Computed values

1. Ga$_{2}$SSe$_{2}$ in Cm, #8: LDA directional harmonic mean hole mass ⟨1/m$_{h}$*⟩⁻¹ 0.798 m0
2. Au$_{2}$SiS$_{3}$ in Cc, #9: vdW-DF3-opt1 directional harmonic mean hole mass ⟨1/m$_{h}$*⟩⁻¹ 0.583 m0
3. BiYO$_{2}$I$_{2}$ in P4mm, #99: LDA (remark: doubtful) directional harmonic mean hole mass ⟨1/m$_{h}$*⟩⁻¹ 0.595 m0
4. Zn$_{2}$PbBeS$_{4}$ in I-42m, #121: GLLB-SC directional harmonic mean hole mass ⟨1/m$_{h}$*⟩⁻¹ 0.571 m0
5. AgSc$_{5}$S$_{8}$ in F-43m, #216: PBEsol directional harmonic mean hole mass ⟨1/m$_{h}$*⟩⁻¹ 0.811 m0, VRH shear modulus G 20.73 GPa, isotropic Young's modulus in the Voigt–Reuss–Hill (VRH) scheme 57.15 GPa, elastic stiffness c11 96.98 GPa, elastic stiffness c12 69.18 GPa
6. InCd$_{2}$AgSe$_{2}$S$_{2}$ in Fmm2, #42: r²SCAN+D3(BJ) directional harmonic mean hole mass ⟨1/m$_{h}$*⟩⁻¹ 0.348 m0
7. Cd$_{2}$Be$_{2}$STe$_{3}$ in P-4m2, #115: LDA directional harmonic mean hole mass ⟨1/m$_{h}$*⟩⁻¹ 0.231 m0
8. Bi$_{3}$YSe$_{4}$F$_{4}$ in P3m1, #156: r²SCAN+D3(BJ) directional harmonic mean hole mass ⟨1/m$_{h}$*⟩⁻¹ 1.244 m0, maximum zone-centre vibrational frequency of the computational cell 385.4 cm-1, mixing enthalpy with respect to P3m1 BiSeF and P3m1 YSeF -16.85 meV atom⁻¹